Calculated properties

Crystal, Symmetry, System, Theory, Remark, Result
delafossite PdCoO₂, R3̄m, "N atom occupying an O lattice site, 12.5% N", WC, -, density of states within about 0.4 eV of the Fermi level 0.552 states/eV per atom
ordered Mg₀.₆₂₅Hg₀.₃₇₅, P6₃/mcm, "neutral Hg-on-Mg antisite (8-fold site), 32-atom cell", SCAN, -, density of states within about 0.4 eV of the Fermi level 0.280 states/eV per atom
L12 TiPd₃, -, "Zr atom occupying a Ti lattice site, 1 in 8", PBEsol, -, density of states within about 0.4 eV of the Fermi level 0.345 states/eV per atom
ordered PtSi₀.₇₅Ge₀.₂₅, Pm, -, PBEsol, -, density of states within about 0.4 eV of the Fermi level 0.248 states/eV per atom; energy of mixing from PtSi and PtGe in the Pnma structure 4.109 meV/atom
Ta2WMoS8, Pmm2, "Cl substituting for S (next to 1 Mo and 2 Ta), 6.25% Cl", r²SCAN+D3(BJ), -, density of states within about 0.4 eV of the Fermi level 0.307 states/eV per atom
hafnium mononitride (HfN), Immm, -, LDA, -, density of states within about 0.4 eV of the Fermi level 0.294 states/eV per atom
VWN₂, Pmm2, "Sn atom occupying a W lattice site, 25% Sn", revPBE, "doubtful: the average over energy may be far from the value at the Fermi level itself, and can even change the other way", density of states within about 0.4 eV of the Fermi level 0.401 states/eV per atom
TiNbS4, Cmmm, -, r2SCAN, -, density of states within about 0.4 eV of the Fermi level 0.445 states/eV per atom
pyrite-type silicon diarsenide, -, -, r2SCAN, -, density of states within about 0.4 eV of the Fermi level 0.151 states/eV per atom
CrTaSe4, Pmn21, -, rev-vdW-DF2, -, density of states within about 0.4 eV of the Fermi level 0.382 states/eV per atom; spin polarisation near the Fermi level 13.68 %; largest spin moment on one atom 2.609 μB
Mo₃GeSi₅, Fmm2, "Al atom occupying a Si lattice site (next to 3 Ge, 5 Mo and 2 Si), 1 in 15", r2SCAN, -, density of states within about 0.4 eV of the Fermi level 0.204 states/eV per atom
MnFe₅Se₆, P3̄m1, -, LDA, -, density of states within about 0.4 eV of the Fermi level 1.067 states/eV per atom; spin polarisation near the Fermi level -2.65 %; largest spin moment on one atom 2.452 μB